Simulation summary

GGA-PBEsol predicts that Ti6GaC (R-3) has a bulk modulus of 128 GPa.